Simulation summary

amorphous mixed oxide of indium, gallium and zinc in the atomic proportions 4:1:1, In atom (neighbours O at 2.13, 2.14, 2.14, 2.23 and 2.27 Å; nearest metal Ga at 3.02 Å; 2.33 Å from the defect) at an O vacancy (charge +2; the missing O was bonded to 2 In and 1 Ga; nearest metals In at 2.3 Å, Ga at 2.6 Å, In at 2.8 Å, Zn at 3.0 Å and In at 3.8 Å) / LAK ΔSCF on r2SCAN geometries (remark: not checked against measurements; a learned potential made the glass; without the cell's charged background, about 0.2 eV higher per unit of positive charge) / EB(In 3d) − ⟨EB(In 3d, defect-free film)⟩ 0.90 eV
Ge(100)-p(2×2) (clean, buckled dimers), Si atom (bonded to 3 H and N; one of 3 alike) of intact adsorbed trisilylamine, θ = 0.78 nm⁻² / r2SCAN ΔSCF on r2SCAN+rVV10 geometries (remark: not checked against measurements; at best metastable, as a reacted form is lower) / Si 2p3/2 binding energy shift relative to Si bonded to 3 H and N in gas-phase SiH₃(NSi₂H₆) -0.71 eV / initial-state component of the Si 2p3/2 core-level binding energy shift, referenced to Si bonded to 3 H and N in isolated gas-phase SiH₃(NSi₂H₆) 1.14 eV / final-state (screening) contribution to the Si 2p3/2 core-level shift relative to Si bonded to 3 H and N in gaseous SiH₃(NSi₂H₆) -1.85 eV
interstitial oxygen near the interface between amorphous HfO₂ and the underlying amorphous InGaZnO₄, 0.7 Å past interface 1 into the amorphous InGaZnO₄, for q = +1 bound to 1 In + 1 O, for q = -2 bound to 1 Ga + 1 In + 1 Zn / HISS (remark: one site in one model; the glass itself may hold the carrier; includes a wider rearrangement of the stack; the defect moves or rebonds away from this site; not converged with the cell's size; its depth differs with its charge; the same calculation in HSE06 missed its lab check) / (0/-2) charge transition level above the a-InGaZnO₄ VBM 2.83 eV
β-Si₃N₄(0001) terminated by 6.0 NH₂ and 6.0 NH per nm², dosed with 5.3 HCl per nm², one impact of a neutral 50 eV Ar atom, along the normal, aimed 0.1 Å from the highest Si atom, closest distance of the line 1.22 Å to H 4.1 Å above the top and 0.33 Å to H 3.1 Å above the top, with the slab at 0 K, when the force on the projectile is greatest / r2SCAN+rVV10 on r2SCAN geometries (remark: not checked against measurements; one trajectory, not a mean) / E_pot − E_pot(slab at rest, projectile at ∞) 10.11 eV
rhombohedral LaAlO3 [R-3c], Sr on La's site, in its lowest form at each charge / hybrid DFT (HSE06) (remark: not checked against measurements) / (0/-1) level relative to the valence band maximum 0.22 eV
amorphous Ga-Zn-O with Ga:Zn = 1:2, O atom (bonded to 4 Zn; 2.56 Å from the defect) at an O vacancy holding one H (charge +1; as H on metal; the missing O was bonded to 4 Zn; nearest metals Zn at 1.7 Å, Zn at 1.9 Å, Zn at 2.1 Å, Zn at 2.4 Å and Zn at 3.4 Å) / LAK on r2SCAN geometries (remark: such values missed their lab check; a learned potential made the glass) / ¹⁷O QCC (C_Q) 1.98 MHz
adsorbed CH₃CH(CH₃)OH → adsorbed CH₃CH(CH₂)OH + adsorbed H on Rh(111) bearing 2.5 Me-amd ligands per nm², 1.57 nm² cell, Me-amd: N,N'-dimethylacetamidinate / r2SCAN+rVV10//rev-vdW-DF2 (remark: the same calculation in rev-vdW-DF2 missed its lab check on clean surfaces' barriers; the slab's lower magnetic state isn't used; it binds differently on the clean surface; the clean surface's cell may differ in width) / ETS(covered) − ETS(clean), both relative to the gas phase 0.18 eV
one H atom on free-standing monolayer h-BN with a six-atom hole (one ring) whose 6 rim atoms each carry one H / r2SCAN+rVV10 (remark: not checked against measurements; roughly relaxed, and needn't be a minimum or a saddle) / energy relative to the free atom held at the neck of the widest channel 0.05 eV
freestanding Hf₀.₅Zr₀.₅O₂ membrane with (100) faces and 6 cation layers, derived from the polar oIII polymorph (Pca2_1), P along c, Hf/Zr alternating planes, 1×2, bare, 2×Ga_Hf and 1×V_O per 51 Å² cell, dopants in the top cation layer at the undoped film's lower-vacuum-level face / r2SCAN+rVV10 (remark: not checked against measurements; the doped film is only metastable) / average effective coordination number (ECN) of gallium atoms 4.25 / mean Ga–ligand bond length 1.893 Å / avg. Ga partial charge (Bader) 1.90 e / smallest gallium–gallium spacing 3.62 Å / distance from the O vacancy to the nearest Ga atom 2.53 Å / avg. bond-vector change (far from dopants) 0.01 Å
cadmium telluride CdTe, Cl_Te-V_Cd complex, charge -1, atom: Te with 3 Cd at 2.77 to 2.79 Å, 2.5 Å from the defect / r2SCAN ΔSCF (remark: such values missed their lab check, which had only other elements) / Te 3d core-electron binding energy shift (ΔCEBE) relative to the pristine lattice -0.74 eV / Te 3d initial-state CLS vs. defect-free bulk -0.75 eV / screening contribution to the Te 3d binding-energy shift with respect to the pristine crystal 0.01 eV
gas-phase ligand-exchange intermediate (reactants TaHBr₄ + BH₃, products TaH₂Br₃ + BH₂Br), spin singlet, original and newly formed bonds coexisting / ωB97X-D3(BJ) / S − ΣS(free reactants) at 298 K, 1 bar -153.7 J/(mol K) / d(Ta–B) of the additional bond between the reactants 2.34 Å / bond order (Mayer) of the additional Ta···B bonding interaction between the reactants 0.39 / d(Ta–H) of the additional bond between the reactants 2.12 Å / bond order (Mayer) of the additional Ta···H bonding interaction between the reactants 0.25 / total Hirshfeld charge of the reactant 1 fragment 0.09 e
monoclinic HfO₂, Sn_Hf-W_Hf complex, charge 0, spin 1, about C1 symmetry, nucleus: O with 1 W at 2.13 Å and 3 Hf at 2.14 to 2.26 Å, 2.13 Å from the atom with the most spin / r2SCAN on HSE06 geometries / ¹⁷O NQCC -2.02 MHz / net spin within the atom's Voronoi cell 0.062 electrons
the gas-phase protolysis YCp3 + CH3OH → Y(CH3O)Cp2 + CpH / r2SCAN-D4//ωB97X-D3(BJ) (remark: the same calculation in ωB97M-V missed its lab check on activation energies; the saddle lies below the separated products) / H(TS) − H(separated reactants) at 298 K on the singlet (S = 0) surface -17.9 kJ/mol
H-terminated Si(100)-(2×1) (one H per dimer atom), band of the C-C stretch of CH bonded to two C and Ru (mixed with the bend of CH bonded to two C and Ru; the higher in wavenumber of 2 such; 2 modes per cell) at the reacting site after the step Si-H* + RuCp2 → Si-Ru(C5H5)* + CpH, A_cell = 1.2 nm² / rev-vdW-DF2 (remark: the product may have lower forms) / harmonic vibrational frequency (intensity-weighted average) 1337 cm-1
monoclinic ZrO₂ [P2₁/c, monoclinic], Sc_Zr-Hᵢ complex, charge -1, spin 1/2, about C1 symmetry, nucleus: Zr with 7 O at 2.04 to 2.29 Å, 3.39 Å from the atom with the most spin / PBEsol on HSE06 geometries (remark: hardly checked against measurements for such a metal; this charge is never the stable one; much of the isotropic part may be the PAW potential's error; the isotropic part is numerically unsure by about 3 MHz; the orbital term is left out, and may be large; the isotropic part lacks core polarization) / ⁹¹Zr Fermi contact term A_iso 8.58 MHz
pristine Mo(110), band of the antisymmetric Co-C stretch of CH bonded to two C and Co (one mode per cell) at the reacting site after the step CoCp(CO)2 → Co(C5H5)(CO)* + CO*, A_cell = 1.1 nm² / rev-vdW-DF2 (remark: not checked against measurements; the product may have lower forms) / integrated IR absorption intensity per cell, polarised along the surface normal 0.1 km/mol
reaction of H₃O⁺(aq) with the In₂O₃ model cluster In(OH)₂(H₂O)-OIn(OH)₂(H₂O) that hydrolyzes the In–O bond, hydrolytic pathway, 1 M etchant, 3 added explicit waters / r2SCAN-D4/SMD//B3LYP-D4 (remark: this method missed its lab check; includes the metal's uptake of water; the metal may hold too few waters; forms with a further bridge, which can be much lower, were left out) / ΔG(separated reactants → reactant complex) at 25 °C -102.0 kJ/mol / ΔGTS relative to the free reactants for In–O bond scission at 25 °C -58.8 kJ/mol / G_rel of the product complex (25 °C, reference: infinitely separated reactants) -74.1 kJ/mol
amorphous Ga-Zn-O with Ga:Zn = 1:5, Zn atom (neighbours O at 1.96, 2.00, 2.12 and 2.20 Å; H at 1.88 Å; nearest metal Zn at 2.74 Å; 1.88 Å from the defect) at an O vacancy holding one H (charge 0; as H on metal; the missing O was bonded to 4 Zn; nearest metals Zn at 1.9 Å, Zn at 1.9 Å, Zn at 2.2 Å, Zn at 2.7 Å and Zn at 2.9 Å) / LAK on r2SCAN geometries (remark: not checked against measurements; a learned potential made the glass; it may ionize in a larger cell; the isotropic part lacks core polarization; this form is never the stable one in HSE06) / isotropic HFCC of ⁶⁷Zn 18.8 MHz / principal ⁶⁷Zn HFCC (smallest in magnitude) 17.2 MHz / ⁶⁷Zn hyperfine principal value (intermediate in magnitude) 17.9 MHz / ⁶⁷Zn HFC tensor principal value of greatest magnitude 21.2 MHz
solid C7H21B3ClN5 (SMILES CN(C)B1N(C)B(Cl)N(C)B(N(C)C)N1C), crystalline molecular solid, P21/c symmetry, primitive-cell Z = 4 / PBE0-D4//rev-vdW-DF2 (remark: the same calculation in rev-vdW-DF2 missed its lab check on differences between like compounds) / energy of sublimation in the static-lattice approximation 95.2 kJ/mol / Δ_subH at 298 K (approximated by static Δ_subE − 2RT) 90.2 kJ/mol / D4 dispersion correction to the static sublimation energy 109.7 kJ/mol
wurtzite Zn₀.₆₇Mg₀.₃₃O with 4.17% Sr on the cation sublattice, zero pressure, single Zn₃₀Mg₁₆Sr₂O₄₈ SQS realization, uniform (no nucleation or domain walls) switching through the layered hexagonal structure / r2SCAN+rVV10 (remark: this method missed its lab check; real films switch at far lower fields) / intrinsic coercive field for forward switching, from the steepest slope of the energy path 11.6 MV/cm / intrinsic Ec from the steepest slope of the path (backward) 12.4 MV/cm
wurtzite GaN [P63mc], Be on Ga's site next to Ca on Ga's site, net spin 1 μB at charge -1 and 0 μB at charge -2 / DD-r2SCAN (remark: the pair isn't bound at some charges) / mass-weighted displacement ΔQ between charge states -1 and -2 1.73 amu^½ Å / maximum ionic displacement between the -1 and -2 charge states 0.13 Å
acetic acid adsorbed on bare amorphous Al2O3, coverage 0.90 per nm², reacted: split into C2H3O2 (on Al) and H (on O), 1 O-H bond opened / rev-vdW-DF2//r2SCAN+rVV10 (remark: not checked against measurements; one small patch, and a learned potential made the glass; other products may be lower) / E_ads for reactive adsorption from the gas phase (negative if exothermic) -2.26 eV
amorphous mixed oxide of indium, gallium and zinc in the atomic proportions 2:1:3, Zn atom (bonded to 4 O; 3.36 Å from the defect) at interstitial H (charge -1; as a hydroxyl; nearest metals Zn at 2.3 Å, Zn at 2.4 Å, Ga at 2.7 Å, Zn at 2.9 Å and Ga at 3.0 Å) / DFT (r2SCAN) (remark: not checked against measurements; a learned potential made the glass; it may ionize in a larger cell; metals trap two of the electrons, and in HSE06 such forms are almost never as stable as charge +1; without the cell's charged background, about 0.2 eV higher per unit of positive charge; with the core hole its sign may differ) / Zn 1s XPS binding energy shift (initial-state approximation) referenced to the mean of all Zn sites in the defect-free film 0.07 eV / Zn 1s binding energy shift in the initial-state approximation, relative to the same atom without the defect -0.07 eV
alpha-quartz SiO₂ [P3₂21, trigonal], C_Si-Hᵢ complex, spin-polarized, total moment 1 μB at charge state 0 and 0 μB at charge state -1, not the lowest-energy structure but a metastable one at charge state -1 / DD-r2SCAN (remark: it has rearranged away from the named sites; one charge is never the lowest (negative U); such values missed their lab check) / PL FWHM (0 K, hole capture, initial charge -1) 0.79 eV